DFT results

formula	system	theory	quadrupolar coupling constant CQ of ¹¹⁵In [MHz]	spin density integrated over the atom's Voronoi cell [electrons]
bixbyite indium oxide	aluminum substituting for indium, charge +1, spin 1/2, on the In site with 6 O at a mean 2.19 Å, about C2 symmetry, nucleus: In with 6 O at 2.12 to 2.24 Å, 5.1 Å from the atom with the most spin, mean of 2 alike	PBEsol on HSE06 geometries	-129	0.000